DFT results

| Formula | Symmetry | Case | Theory | Result |
|---|---|---|---|---|
| Ge₃N₄ | I-43d, no. 220 | +1.2% uniaxial strain along [110] | MACE-MPA-0 (machine-learned potential) | energy relative to the unstrained cell 1.303 meV/atom; uniaxial stress, positive in tension 3.000 GPa |
| Ge₃Si₇ | Cm, no. 8 | -0.8% uniaxial strain along [010] | Tersoff (force field) | energy relative to the unstrained cell 0.595 meV/atom; uniaxial stress, positive in tension -1.133 GPa |
| In₃B₃P₅As | P3m1, no. 156 | -2% uniaxial strain along [0001] | MACE-MPA-0 (machine-learned potential) | energy relative to the unstrained cell 3.295 meV/atom; uniaxial stress, positive in tension -2.846 GPa |
| OsGe | P2₁3, no. 198 | +1.6% biaxial strain in the (111) plane | DFT (PBEsol) | energy relative to the unstrained cell 9.543 meV/atom; mean in-plane stress, positive in tension 6.422 GPa |
| TaNbO₅ | Pmm2, no. 25 | +1.8% shear strain between [010] and [100] | DFT (PBEsol) | energy relative to the unstrained cell 0.287 meV/atom; shear stress 0.361 GPa |
| SrHfCu10 | P6/mmm | +1.5% biaxial strain in the (10-10) plane, other dimensions held | SevenNet-l3i5 (machine-learned potential) | energy relative to the unstrained cell 4.951 meV/atom; mean in-plane stress, positive in tension 3.412 GPa |
| Pt₂PdNiSi₄ | Pm, no. 6 | +1.2% shear strain between [100] and [010] | PET-OMat-S (machine-learned potential) | energy relative to the unstrained cell 0.379 meV/atom; shear stress 0.725 GPa |
| Ti4NbN5 | I4/m | +3% biaxial strain in the (001) plane, other dimensions held | PET-OMat-S (machine-learned potential) | energy relative to the unstrained cell 33.74 meV/atom; mean in-plane stress, positive in tension 16.59 GPa |
| PbSnSeTe | P4/mmm, no. 123 | +3% biaxial strain in the (001) plane, other dimensions held | DFT (PBEsol) | energy relative to the unstrained cell 20.51 meV/atom; mean in-plane stress, positive in tension 3.394 GPa |
| In₅GaSe₆ | - | sheet, +1.5% biaxial strain in its plane | DFT (r2SCAN) | energy relative to the unstrained cell 3.507 meV/atom; mean in-plane stress, positive in tension 1.102 N/m |
| PbTiO₃ | Amm2, no. 38 | +2% biaxial strain in the (001) plane, other dimensions held | MACE-MPA-0 (machine-learned potential) | energy relative to the unstrained cell 9.826 meV/atom; mean in-plane stress, positive in tension 5.704 GPa |
| Ca₂MgPbGe₂ | P-4m2, no. 115 | -1.2% biaxial strain in the (110) plane | DFT (PBE) | energy relative to the unstrained cell 2.137 meV/atom; mean in-plane stress, positive in tension -0.996 GPa |
| WSiGe | P3₂12, no. 153 | -0.75% uniaxial strain along [0001] | r2SCAN+D3(BJ)-ATM | energy relative to the unstrained cell 0.830 meV/atom; uniaxial stress, positive in tension -2.533 GPa |
| CuH | P6₃mc, no. 186 | -1% biaxial strain in the (10-10) plane | DFT (PBEsol) | energy relative to the unstrained cell 0.829 meV/atom; mean in-plane stress, positive in tension -1.465 GPa |
| Cd₂SeTe | R3m, no. 160 | -2.4% biaxial strain in the (0001) plane | bond-order (force field) | energy relative to the unstrained cell 7.690 meV/atom; mean in-plane stress, positive in tension -1.799 GPa |
| LiSbSe₂ | - | sheet, -1% biaxial strain in its plane | MACE-MPA-0+D3(BJ) (machine-learned potential) | energy relative to the unstrained cell 1.543 meV/atom; mean in-plane stress, positive in tension -1.237 N/m |
| B2NP | Cm | +1.2% uniaxial strain along [001] | PBE+D3(BJ) | energy relative to the unstrained cell 1.700 meV/atom; uniaxial stress, positive in tension 4.804 GPa |
| TaAs | I4₁md, no. 109 | +0.5% biaxial strain in the (001) plane | DFT (PBEsol) | energy relative to the unstrained cell 0.675 meV/atom; mean in-plane stress, positive in tension 1.482 GPa |
| cubic perovskite KMgF3 | Pm-3m | +3.6% biaxial strain in the (001) plane | DFT (PBE) | energy relative to the unstrained cell 11.97 meV/atom; mean in-plane stress, positive in tension 4.142 GPa |
| HfZrW2P4 | Pmm2 | -1.5% biaxial strain in the (010) plane | DFT (PBE) | energy relative to the unstrained cell 7.101 meV/atom; mean in-plane stress, positive in tension -4.692 GPa |
| orthorhombic SiSe₂ | Ibam, no. 72 | +1.5% biaxial strain in the (100) plane | PET-OMat-S+D3(BJ) (machine-learned potential) | energy relative to the unstrained cell 2.160 meV/atom; mean in-plane stress, positive in tension 0.804 GPa |
| L10 TiGa | - | +2.4% biaxial strain in the (001) plane, other dimensions held | SevenNet-0 (machine-learned potential) | energy relative to the unstrained cell 12.25 meV/atom; mean in-plane stress, positive in tension 4.820 GPa |
| Ge₉Si | R3m, no. 160 | +3% biaxial strain in the (10-10) plane, other dimensions held | DFT (PBE) | energy relative to the unstrained cell 18.01 meV/atom; mean in-plane stress, positive in tension 3.937 GPa |
| Co₄Hf₄Ge₇ | I4/mmm, no. 139 | +1% biaxial strain in the (001) plane, other dimensions held | PET-OMat-S (machine-learned potential) | energy relative to the unstrained cell 3.617 meV/atom; mean in-plane stress, positive in tension 3.760 GPa |